Simulation summary

ordered PbZr0.5Ti0.5O3 (P4mm), -2.4% isotropic strain within the (100) plane; DFT (PBE); calculated direct band gap: 2.278 eV
NbCrGe (P-62m), under uniaxial strain of +4.5% in the [0001] direction, other dimensions fixed; TPSS; calculated electronic band gap: 0.00 eV
Sb2SeTe2, sheet; WC; electron affinity (EA): 4.38 eV
ordered Ga1.5Al0.5BN3 (Cm); HSE06@PBE; calculated electronic band gap: 2.82 eV